When Ti on Hf's site next to interstitial H in HfZrO4 (Pc) (polar orthorhombic phase, Hf and Zr in alternate (001) planes, charge -3, spin 1, about C1 symmetry, nucleus: Zr with 7 O at 2.07 to 2.34 Å, 3.4 Å from the atom with the most spin) is calculated with r2SCAN on HSE06 geometries (remark: not checked against measurements), the ⁹¹Zr quadrupole coupling constant C<sub>Q</sub> is 20.4 MHz.